DFT results

At the LDA level, InSb in P63/mmc (at 1 GPa) (remark: doubtful: it includes the strain energy of another functional's geometry) shows an enthalpy relative to the rock-salt phase of 34.08 meV per atom.